Cl3Nd3O6U (space group P63/m) | r²SCAN | electron mass (in the ab plane) 5.6 m_e | electron mass (along c) 6.2 m_e
C10H8ClN3O2 (space group P-1) | r2SCAN+rVV10 | electron mass (at 2° from c) 7.1 m_e | electron mass (at 12° from the normal to the bc plane) 32 m_e
C16H10Se4 (space group P21/c) | r2SCAN+rVV10 | electron mass (along b) 1.7 m_e | electron mass (at 8° from [10−1]) 2.3 m_e | electron mass (at 23° from the normal to the ab plane) 6.3 m_e
CsMg2O10P3 (space group Pbcn) | r²SCAN | electron mass (along c) 0.45 m_e | electron mass (along b) 0.52 m_e | electron mass (along a) 0.55 m_e